First-principles data

SiICH2CHCH2(ads) → CH2CHCH2(ads) + SiI(ads) on mixed-terminated (Co/Si) CoSi(100) | harmonic transition-state theory on r2SCAN+rVV10//rev-vdW-DF2 (remark: the same calculation in rev-vdW-DF2 missed its lab check on barriers; the slab's lower magnetic state isn't used) | log10(k1/s⁻¹), forward step, T = 200 °C 2.4 | log10(k1/s⁻¹), forward step, T = 300 °C 4.2 | log10(k1/s⁻¹), forward step, T = 400 °C 5.5 | lg(k_rev/s⁻¹) at 300 °C, site-normalised, unit coverages 6.0
reaction of SiH3F with H2O in water to give SiH2F(OH) and H2, non-ionized species at 1 mol·L⁻¹ in pure water, solvent not modeled explicitly | LC-ωPBE-D3(BJ)/SMD//B3LYP-D4 (remark: checked against only a few measurements) | free energy of reaction ΔGr (T = 25 °C) -81.3 kJ/mol